Simulation summary

HSE run on N_O in amorphous In-Ga-Zn-O (In:Ga:Zn = 4:2:3), O site with d(O–Ga) = 1.83 Å, d(O–Zn) = 2.03 Å, d(O–In) = 2.18 Å in the defect-free cell (remark: a learned potential made the glass; not checked against measurements, and a related check on crystals missed; one site in one model) finished: (+/-) charge transition level above the VBM = 1.63 eV
rev-vdW-DF2 run on the sublimation 1/2 Ti2(C6H12O2)2(dmae)4(s) → TiC14H32N2O4(g) (C6H12O2 has SMILES CC(C)([O-])C(C)(C)[O-]), molecular crystal, space group P-1, 1 formula unit per primitive cell (remark: this method missed its lab check on differences between like compounds; this functional's sublimation energies depend on the pseudopotentials) finished: static energy of sublimation ΔE_sub, phonons and molecular vibrations excluded = 117.8 kJ/mol, ΔH_sub(298 K) estimated as ΔE_static − 2RT = 112.8 kJ/mol
r²SCAN-D4//ωB97X-D3(BJ) run on gas-phase dipolar dissociation e⁻ + AlH(PH3) → AlH⁻ + PH3⁺ + e⁻ (remark: not checked against measurements) finished: thermodynamic threshold energy at 0 K = 9.62 eV
rev-vdW-DF2 run on dissociation of adsorbed CCHCHCHC to adsorbed CHCHCHC and C on the Ru/Si termination of CsCl-type RuSi(110) (remark: not checked against measurements) finished: energy change of the surface reaction, each species adsorbed on its own = 0.76 eV
LAK run on LaPtSi2 [Cmcm], r2SCAN structure, axes c < a < b finished: Sharvin conductance per unit area through the (001) plane = 0.498 ×10¹⁵ S/m², Sharvin conductance per unit area through the (100) plane = 0.473 ×10¹⁵ S/m², Sharvin conductance per unit area through the (010) plane = 0.302 ×10¹⁵ S/m², Sharvin conductance per unit area through the (110) plane = 0.468 ×10¹⁵ S/m², Sharvin conductance per unit area through the (101) plane = 0.479 ×10¹⁵ S/m², Sharvin conductance per unit area through the (011) plane = 0.493 ×10¹⁵ S/m²
HSE06 on r²SCAN geometries run on amorphous In-Ga oxide (In:Ga = 1:1), O atom (bonded to 2 In and 1 Ga; 3.19 Å from the defect) at interstitial H (charge -1; as H on metal; nearest metals Ga at 1.7 Å, In at 2.0 Å, Ga at 3.3 Å, In at 3.3 Å and In at 3.4 Å) (remark: such values missed their lab check; a learned potential made the glass; usually not the lowest form at this charge) finished: nuclear quadrupole coupling constant C_Q of ¹⁷O = 4.77 MHz
r²SCAN-D4//ωB97X-D3(BJ) run on the gas-phase dissociative ionization e⁻ + SiH(SiH3)2 → Si(SiH3)2 + H⁺ + 2 e⁻ (remark: not checked against measurements) finished: thermodynamic threshold energy at 0 K = 16.90 eV
PBEsol on HSE06 geometries run on AlN, missing Al atom, charge -2, spin 1/2, about Cs symmetry, nucleus: N with 4 Al at 1.89 to 1.90 Å, 2.89 Å from the atom with the most spin, mean of 2 alike finished: ¹⁴N Fermi contact hyperfine constant = 2.57 MHz, dipolar hyperfine coupling T of ¹⁴N (A∥ = A_iso + 2T) = 2.18 MHz, quadrupolar coupling constant CQ for nitrogen-14 = -0.05 MHz, local spin population from Voronoi analysis = 0.039 electrons
B3LYP-D4/C-PCM with no outer waters run on aqueous [RuO(H2O)5]²⁺, octahedral, triplet finished: d(O–H) of the most positively charged hydrogen = 0.975 Å, vibrational zero-point energy = 345.3 kJ/mol, coordination number of ruthenium = 6
DFT-LDA run on Y–Sc co-doped polar o-phase HfO2 (Pca2_1) with Y on 3.12% and Sc on 3.12% of cation sites, compensated by vacancies on 1.56% of O sites, fully relaxed, one Hf30YScO63 special quasirandom structure (SQS), single-domain, x_1 along the long axis and x_3 along P, with P referenced to fluorite (remark: not checked against measurements) finished: elastic constant C44 = 89 GPa, elastic constant C55 = 92 GPa, elastic constant C66 = 130 GPa
HSE06 on r²SCAN geometries run on amorphous InGaZnO4 with a low mass density of 5.53 g cm⁻³, In atom (bonded to 5 O; 2.74 Å from the defect) at an O vacancy holding two H (charge +2; as one H on metal and a hydroxyl; the missing O was bonded to 2 In and 1 Zn; nearest metals In at 2.1 Å, In at 2.1 Å, Zn at 2.6 Å, Zn at 3.6 Å and Zn at 3.6 Å) (remark: such values missed their lab check, which had only other elements; a learned potential made the glass; the sign means little, as η is near 1) finished: ¹¹⁵In NMR quadrupolar coupling parameter C_Q = 147 MHz
r²SCAN run on monoclinic HfO2 [P21/c, #14], Re at the Hf position, spin-polarized, total moment 2 μB at charge state +1 and 3 μB at charge state 0 (remark: a lower electronic state was found; such values missed their lab check) finished: structural relaxation energy of the q = +1 state from the atomic positions of the q = 0 state = 1.35 eV, SHR in charge state +1, from the geometry of charge state 0 = 37, effective phonon energy ħΩ in charge state +1, along the +1/0 configuration coordinate = 32 meV, structural relaxation energy of the q = 0 state from the atomic positions of the q = +1 state = 1.50 eV, SHR in charge state 0, from the geometry of charge state +1 = 55, effective phonon energy ħΩ in charge state 0, along the +1/0 configuration coordinate = 24 meV
B2GP-PLYP-D3(BJ)//ωB97X-D3(BJ) run on gaseous WCl5(NEtMe), name: pentachloro(ethylmethylamido)tungsten (remark: not checked against measurements) finished: vertical ionisation energy (VIE) = 9.60 eV, vertical electron affinity = 3.16 eV, EA_ad = 3.37 eV, anion VDE = 3.46 eV
vdW-DF-cx run on Al-terminated θ-CuAl2(110) / one sheet of graphene / Al-terminated θ-CuAl2(110) junction, stacking order bottom→top, 1:4:1 surface-cell matching, strains up to 1.3%, each layer's close-packed direction rotated by 28°, then 28°, relative to the one beneath, sheet aligned by its zigzag rows (remark: the same calculation in r2SCAN missed its lab check; an idealized interface) finished: work of adhesion (between the graphene and the upper CuAl2) = 0.42 J/m²
scalar-relativistic MP2 run on an isolated pair of neutral Ru and Xe atoms, lowest electronic state found, relative to the separate atoms (remark: not checked against measurements) finished: pair potential V(r) at r = 0.9 Å = 421.4 eV, pair potential V(r) at r = 1 Å = 274.1 eV, pair potential V(r) at r = 1.1 Å = 178.2 eV, pair potential V(r) at r = 1.2 Å = 116.5 eV, pair potential V(r) at r = 1.3 Å = 76.60 eV, pair potential V(r) at r = 1.4 Å = 49.85 eV
r²SCAN with HSE06 band edges run on ferroelectric LiNbO3 [R3c, #161], Zn in an interstitial position (remark: a lower state may be missing; a further charge may be stable) finished: lowest stable defect charge state = 0.00 e